Calculated properties

[PET-MAD-S 1.6 (machine-learned potential)] NaAlSe2 in C2/m (remark: without LO-TO splitting): highest-frequency Γ mode without LO–TO splitting = 443 cm⁻¹
[r2SCAN+SOC] Sr2CaAl9 in R-3m, Ba at the Sr position, substitution level 1/8: density of states within about 0.4 eV of the Fermi energy = 0.375 states/eV per atom
[rMS-RPBEl] OsO2Cl2 in I4/mmm, sheet, 1 layer (remark: doubtful): vacuum work function = 6.96 eV
[DFT-LDA] orthorhombic perovskite strontium zirconium trioxide in Pnma, P at the O position (site 2 of 2), substitution level 1/24: total spin magnetic moment of the cell = 1 Bohr magnetons, max. atomic spin moment ms = 0.644 Bohr magnetons
[PBEsol+DMFT] Y2CoIr2Rh in C2/m: largest persistent d-electron local moment in the paramagnet = 0.414 Bohr magnetons, largest instantaneous d-shell magnetic moment = 1.537 Bohr magnetons, quasiparticle mass renormalisation = 1.285
[GGA-PBEsol] Cs2ZnSnTe4 in I-42m: volume per atom = 36.7 Å3/atom
[rVV10] InGa3Se3S, neutral Se monovacancy (next to 1 Ga and 2 In) in a sheet, calculated in a cell of 32 atoms (remark: doubtful): E_vac − E_CBM = 4.36 eV
[GFN1-xTB (tight binding)] Ti3Se4 in P63/m, N substituting for Se (6-fold site), 6.25% N: density of states within about 0.4 eV of the Fermi energy = 2.613 states/eV per atom
[GGA-PBEsol] NbInS2, slab model of the (11-20) surface, ~8 Å thick: vacuum work function = 4.08 eV
[r2SCAN meta-GGA] Ba2LuBiO6 in C2/m, Ge substituting for Bi, 1 in 4: lattice parameter along the a axis = 10.35 Å, b = 5.973 Å, c = 5.998 Å, average nearest-neighbor distance at the 6-coordinate dopant site = 1.945 Å, change in average atomic volume = -2.461 %
[r2SCAN meta-GGA] ZrCo4Ge6(001) surface in I-42m, 8.5 Å thick film: specific surface energy = 1.30 J/m^2
[r2SCAN+SOC] Y4Pd3Cu in Pmm2, Sc substituting for Y (next to 7 Pd), 1 in 16: density of states within about 0.4 eV of the Fermi energy = 0.653 states/eV per atom
[MACE-MPA-0 (machine-learned potential)] Co2ZrSi2 in I4/mmm, Hf at the Co position, substitution level 1/10: ΔE_sub = 1.84 eV
[r2SCAN+SOC] CsAgF3 in Cmmm, neutral F monovacancy (site 1 of 2), calculated in a cell of 30 atoms: density of states within about 0.4 eV of the Fermi energy = 0.278 states/eV per atom
[HSE06 hybrid DFT] Ir2CoZn, slab model of the (110) surface, ~8 Å thick (remark: doubtful): vacuum work function = 4.89 eV
[HSE06 hybrid DFT] CaAg2Se2 in P-3m1, (11-20) surface, 4.3 Å film: IP = 5.38 eV